Q: What does vdW-DF-C09 give for a (001)-oriented YScIr surface (Pnma, No. 62) (film thickness 4.3 Å) (remark: doubtful: it includes the strain energy of another functional's geometry)?
A: The specific surface energy is 1.33 J m-2.

Task: estimate the HSEsol result for a (110)-oriented TiV₂ surface (I4/mmm, No. 139) (film thickness 4.3 Å) (remark: doubtful: it includes the strain energy of another functional's geometry).
Answer: specific surface energy 2.49 J m-2